DFT results

compound, theory, remark, log₁₀ of the rate coefficient in cm³ molecule⁻¹ s⁻¹ at 100 °C in the high-pressure limit, log₁₀ of the rate coefficient in cm³ molecule⁻¹ s⁻¹ at 200 °C in the high-pressure limit, log₁₀ of the rate coefficient in cm³ molecule⁻¹ s⁻¹ at 300 °C in the high-pressure limit, log₁₀ of the rate coefficient in cm³ molecule⁻¹ s⁻¹ at 400 °C in the high-pressure limit
gas-phase reaction of PtCl2(CO) with CH4 giving the oxidative-addition product PtH(CH3)Cl2(CO), transition-state theory with Eckart tunneling on ωB97M-V//ωB97X-D3(BJ), this method missed its lab check on rates; may be far slower at low pressure, -19.2, -17.8, -16.8, -16.1
gas-phase protolysis RuCp2 + HCOOH → Ru(HCOO)Cp + CpH, transition-state theory with Eckart tunneling on r2SCAN-D4//ωB97X-D3(BJ), the same calculation in ωB97M-V missed its lab check on rates, -37.0, -32.0, -28.7, -26.4